Computed values

According to PBEsol, Li3In2CoO6 [C2/m] has a speed of sound (shear waves, polycrystal) of 3.147 km/s and a Debye temperature from elastic constants of 485.4 K.
At the PBE level, ZrHfGeSiO₈ [No. 47] shows a speed of sound (shear waves, polycrystal) of 4.026 km/s and a Debye temperature from elastic constants of 598.6 K.
At the PET-MAD-S 1.6 (machine-learned potential) level, K₂SeS₂ [No. 36] shows a speed of sound (shear waves, polycrystal) of 2.118 km/s and a Debye temperature from elastic constants of 230.2 K.
At the PET-MAD-S 1.6 (machine-learned potential) level, Ca₁₂N₄AsP₃ [No. 6] shows a speed of sound (shear waves, polycrystal) of 3.881 km/s and a Debye temperature from elastic constants of 464.5 K.
According to PBEsol, SnSi₃O₈ [No. 3] has a speed of sound (shear waves, polycrystal) of 5.358 km/s and a Debye temperature from elastic constants of 862.8 K.
At the MACE-MPA-0 (machine-learned potential) level, intermetallic Co₃Cu [No. 221] shows a speed of sound (shear waves, polycrystal) of 3.155 km/s and a Debye temperature from elastic constants of 468.8 K.
According to r2SCAN, Yb4Se3S [Pm-3m] has a speed of sound (shear waves, polycrystal) of 2.349 km/s and a Debye temperature from elastic constants of 267.7 K.
According to PET-MAD-S 1.6 (machine-learned potential), Cu₂AlInW₄O₁₆ [No. 5] has a speed of sound (shear waves, polycrystal) of 2.565 km/s and a Debye temperature from elastic constants of 383.5 K.
According to MACE-MPA-0 (machine-learned potential), Ni₈SnGeSi₆ [No. 38] (remark: doubtful: it relaxed to a cell whose proportions differ from the given one's by over 8%) has a speed of sound (shear waves, polycrystal) of 2.859 km/s and a Debye temperature from elastic constants of 413.1 K.
At the r²SCAN+rVV10 level, intermetallic Lu₃ScAu₄Sn₄ [No. 215] shows a speed of sound (shear waves, polycrystal) of 2.156 km/s and a Debye temperature from elastic constants of 250.6 K.
At the PBE level, the indium aluminum antimonide InAl₄Sb₅ [No. 160] shows a speed of sound (shear waves, polycrystal) of 2.476 km/s and a Debye temperature from elastic constants of 259.6 K.
According to MACE-MPA-0 (machine-learned potential), Th₂SiGeO₈ [No. 119] has a speed of sound (shear waves, polycrystal) of 2.932 km/s and a Debye temperature from elastic constants of 404.1 K.
According to PET-OMat-S (machine-learned potential), intermetallic MnFeRh₂ [No. 225] has a speed of sound (shear waves, polycrystal) of 2.964 km/s and a Debye temperature from elastic constants of 410.5 K.
At the PET-MAD-S 1.6+D3(BJ) (machine-learned potential) level, the scandium aluminum indium nitride Sc₂AlIn₃N₆ [No. 8] shows a speed of sound (shear waves, polycrystal) of 3.289 km/s and a Debye temperature from elastic constants of 453.9 K.
According to PET-OMat-S (machine-learned potential), the manganese cobalt tin oxide MnCoSn₂O₆ [No. 146] (remark: not the ground state) has a speed of sound (shear waves, polycrystal) of 3.392 km/s and a Debye temperature from elastic constants of 493.2 K.
According to SevenNet-0 (machine-learned potential), intermetallic CoCu₂Au₃In₆ [No. 10] has a speed of sound (shear waves, polycrystal) of 1.234 km/s and a Debye temperature from elastic constants of 150.7 K.